Calculated properties

hexagonal CaCu2Al (P63/mmc, No. 194) was studied in r2SCAN+D3(BJ)-ATM, where its atomic volume equals 18.8 Å³/atom.

Within r2SCAN, ScAgW2O8 (I-4m2) (at 7.5 GPa) is found to have an atomic volume of 13.0 Å³/atom.

Within PET-OMAD-S (machine-learned potential), hexagonal Zr2Zn2GaGe (P-6m2, No. 187) is found to have an atomic volume of 16.7 Å³/atom.

Within PET-OMat-S (machine-learned potential), FeRh2Pb (I4/mmm) is found to have an atomic volume of 16.0 Å³/atom.